First-principles data

Task: estimate the rev-vdW-DF2 result for the band of the rock of GeH3 bonded to Si (mixed with the motion of the slab's own bonds; 2 modes per cell) at the reacting site before the step GeH3* → GeH* + H2(g) (at two bonded surface atoms (Si-GeH3 and Si-H)) on otherwise hydrogen-covered silicon (110) face (1.3 nm² cell) (remark: not checked against measurements).
Answer: infrared intensity (per cell, field normal to the surface) 1.5 km/mol

Q: What does DFT-PBEsol give for the band of the O-H stretch of hydrogen-bonded OH bonded to Mo (one mode per cell) at the reacting site after the step O-MoCl4* + H2O → O-MoCl3(OH)* + HCl (earlier: MoCl5 binds at O-H and loses Cl as HCl) on α-cristobalite SiO2(101) with 4.9 single silanols per nm² (1.6 nm² cell) (remark: not checked against measurements; the product may have lower forms)?
A: The infrared intensity (per cell, field normal to the surface) is 200 km/mol.